First-principles data

Q: What does RPBE give for P substituting for Si at the (113) twin boundary in C54 TiSi2 (one solute atom per 0.72 nm², with a the shortest axis and c the longest) (remark: not checked against measurements)?
A: The segregation energy from a substitutional site in bulk TiSi2 (negative if bound) (most stable site) is -0.19 eV.